Simulation summary

With LDA, we obtain for MnRu (Amm2) a DOS within ~0.4 eV of E_F of 1.035 states/eV per atom.
Calculations on In2AlP2As (P3m1) with HSE06 yield a theoretical E_g of 1.42 eV.